Formula  Space group  System  Theory  Remark  Result
T-YNbO4  -  under biaxial strain of -2% in the (001) plane  PBEsol  doubtful  hole effective mass mh* harmonically averaged over directions 1.831 mₑ
Ag4CuCl5  R3m  -  r2SCAN  doubtful: it relaxed to a cell whose proportions differ from the given one's by over 8%  hole effective mass mh* harmonically averaged over directions 1.544 mₑ
monoclinic ZnWO4  -  under an applied pressure of 20 GPa  r2SCAN  doubtful  hole effective mass mh* harmonically averaged over directions 2.142 mₑ
rhombohedral BiFeO3  R3c  +1.8% shear, axes [0001] and [11-20]  HSE06  doubtful  hole effective mass mh* harmonically averaged over directions 1.683 mₑ
Cu2TeI6  R-3  -  LDA  -  hole effective mass mh* harmonically averaged over directions 0.570 mₑ
Y2S3  Fddd  +1% biaxial strain in the (001) plane  PBEsol  -  hole effective mass mh* harmonically averaged over directions 0.554 mₑ; strain energy Es 1.313 meV per atom; mean in-plane normal stress in the tension-positive convention 1.005 GPa
BaPbHf2O6  Pmm2  +2.25% shear, axes [001] and [010]  r2SCAN  doubtful  hole effective mass mh* harmonically averaged over directions 1.609 mₑ
SrSn3Ti4O12  Amm2  -0.5% uniaxial strain along [010]  SG4  doubtful  hole effective mass mh* harmonically averaged over directions 0.834 mₑ
B2Al5P7  R3m  under an applied pressure of 2 GPa  PBEsol  -  hole effective mass mh* harmonically averaged over directions 0.362 mₑ
SrMg3PbN4  Cm  +3% [001] uniaxial strain, lateral dimensions fixed  r2SCAN  doubtful  hole effective mass mh* harmonically averaged over directions 1.202 mₑ
NaC9H7O7  P-1  -1.5% uniaxial strain along [001]  LDA  doubtful  hole effective mass mh* harmonically averaged over directions 2.796 mₑ
Ba4Hf3Se10  I4/mmm  -  r2SCAN  -  hole effective mass mh* harmonically averaged over directions 0.671 mₑ
Ag2ZnBr4  Aem2  -  PBEsol  doubtful  hole effective mass mh* harmonically averaged over directions 1.375 mₑ
Ag2AlGaO4  P2/m  -  PBEsol  doubtful  hole effective mass mh* harmonically averaged over directions 0.734 mₑ
HfSnO4  P-3m1  -  rev-vdW-DF2  -  hole effective mass mh* harmonically averaged over directions 3.226 mₑ
AsOF  Cc  under an applied pressure of 2 GPa  r²SCAN+D3(BJ)  doubtful: two programs disagree under rVV10  hole effective mass mh* harmonically averaged over directions 1.921 mₑ
Na2NbVS4  P-6m2  -  LDA  -  hole effective mass mh* harmonically averaged over directions 0.855 mₑ
Li3CuI4  Amm2  -  vdW-DF3-opt1  -  hole effective mass mh* harmonically averaged over directions 1.030 mₑ
K4Au2PBi  Amm2  -1% uniaxial strain along [100]  LMBJ  doubtful  hole effective mass mh* harmonically averaged over directions 2.081 mₑ
C8H6S2  P21/c  -  SCAN  -  hole effective mass mh* harmonically averaged over directions 4.936 mₑ
RbLiHgTe2  I-4m2  -  MS0  -  hole effective mass mh* harmonically averaged over directions 0.288 mₑ
TlTaF8  Amm2  -  WC  -  hole effective mass mh* harmonically averaged over directions 3.464 mₑ
AgZnInTe3  Cm  -  mBJ  -  hole effective mass mh* harmonically averaged over directions 0.693 mₑ
GdHgAsO  P4/nmm  -  v2-sregTM  -  hole effective mass mh* harmonically averaged over directions 0.250 mₑ; maximum site-projected spin moment 6.778 μB